Computed values

P solutes at the symmetric Σ11 (113)[1$\bar{1}$0] tilt boundary in fcc Cu, 1.18 solute atoms/nm² / RPBE (remark: the same calculation in r2SCAN missed its lab check) / E$_{seg}$ at the most stable site (reference: most stable site in bulk Cu, negative = bound) -0.20 eV